First-principles data

When GaInZn4O7 in #194 (+2% uniaxial strain along [1-100]) is calculated with r²SCAN+D3(BJ)-ATM, the ⟨ε_∞⟩ is 4.166 and the direction-averaged n(0) is 2.041.
We ran r²SCAN+D3(BJ) on TaHfScO6 in #102 and found that its ⟨ε_∞⟩ is 4.676, its direction-averaged n(0) is 2.162 and its optical anisotropy Δn (n_e − n_o) is 0.119.
We ran r²SCAN+D3(BJ) on CaB2ZrS3O3 in P1 and found that its ⟨ε_∞⟩ is 4.887 and its direction-averaged n(0) is 2.211.
We ran EV93 on RhBa4AsBrCl in #10 (remark: doubtful) and found that its ⟨ε_∞⟩ is 6.475 and its direction-averaged n(0) is 2.545.
When CdSiBr6 in #148 is calculated with LDA (remark: doubtful), the ⟨ε_∞⟩ is 5.665 and the direction-averaged n(0) is 2.380.
We ran AM05 on PNSe in #145 and found that its ⟨ε_∞⟩ is 7.258, its direction-averaged n(0) is 2.694 and its optical anisotropy Δn (n_e − n_o) is -0.018.
When In4SiGe3O14 in #166 is calculated with r²SCAN+D3(BJ)-ATM, the ⟨ε_∞⟩ is 4.172, the direction-averaged n(0) is 2.043 and the optical anisotropy Δn (n_e − n_o) is 0.021.
We ran LDA on magnesium selenide in #160 and found that its ⟨ε_∞⟩ is 4.766, its direction-averaged n(0) is 2.183 and its optical anisotropy Δn (n_e − n_o) is 0.018. Experimentally, MgSe (rock salt, Fm-3m) has an electronic permittivity of 5.9 and a refractive index of 2.44 (at 589 nm).
We ran r²SCAN+D3(BJ)-ATM on Sn2BaO3 in #15 (+2.25% shear strain between [001] and [010]) and found that its ⟨ε_∞⟩ is 5.401 and its direction-averaged n(0) is 2.324.
We ran HLE16 on YRb3Cl6 in #148 and found that its ⟨ε_∞⟩ is 2.086, its direction-averaged n(0) is 1.444 and its optical anisotropy Δn (n_e − n_o) is 0.005.
We ran r²SCAN+D3(BJ) on K2GeBr4 in #12 (-1% biaxial strain in the (001) plane) and found that its ⟨ε_∞⟩ is 3.768 and its direction-averaged n(0) is 1.941.
When ordered KBr0.5Cl0.5 in #187 is calculated with PBEsol, the ⟨ε_∞⟩ is 2.143, the direction-averaged n(0) is 1.464 and the optical anisotropy Δn (n_e − n_o) is 0.041.